Calculated properties

When VSnSe₄ [P2/m] is calculated with PBE+D3(BJ), the DOS within ~0.2 eV of EF is 0.562 states/eV per atom, the near-EF spin polarization is 49.18 % and the highest spin moment of any atom is 0.894 μB.
When YScN2 [C2/m] is calculated with MACE-MPA-0 (machine-learned potential), the lowest Γ-point phonon frequency excluding acoustic modes (imaginary reported as negative) is 157.4 cm⁻¹.
When a (0001) slab of ordered Si₀.₅Ge₀.₅ [R3̄m] (6.4 Å film, hydrogen-capped) is calculated with GGA-PBEsol, the slab thickness between the outermost non-H nuclei is 3.873 Å and the shortest distance between non-H atoms is 2.338 Å.
When a (100) slab of PtNiAl₂ [I4/mmm] (4.1 Å film) is calculated with GGA-PBEsol, the E_surf is 1.66 J/m^2.
We ran GGA-PBEsol on a (010) slab of TaWMo₃ [Cm] (6.7 Å film) and found that its vacuum work function is 4.80 eV.
When a neutral interstitial copper atom in InGa₃Al₂N₆ [Pm] (24-atom cell) is calculated with r²SCAN, the displacement d_max of the most displaced host atom is 0.158 Å.
We ran r²SCAN on the (001) surface of beta-RuP4 [P-1] (18.6 Å film) and found that its ionization potential is 5.23 eV.
We ran r2SCAN+D3(BJ) on the (110) surface of rock-salt LaSe [Fm-3m] (12.8 Å film) and found that its vacuum work function is 2.25 eV.